Crystal, System, Theory, Remark, Change in slab spin moment due to the molecular overlayer (ferromagnetic state) [μB per molecule]
pristine (0001) facet of Co, "ordered monolayer of the carboxylic acid C11H5F17O2 (R-COOH → RCOO* + ½ H2, R = 1H,1H,2H,2H-perfluorodecyl), 2.72 molecules per nm², 1 per cell", r2SCAN+rVV10 on rev-vdW-DF2 geometries, not checked against measurements; uncertain by about 0.2 μB, 0.7
pristine (111) facet of Ni, "ordered monolayer of the phosphonic acid C6H7O3P (R-PO(OH)2 → RPO3H* + ½ H2, R = phenyl), 3.85 molecules per nm², 2 per cell", BEEF-vdW on rev-vdW-DF2 geometries, not checked against measurements; uncertain by about 0.2 μB, 0.2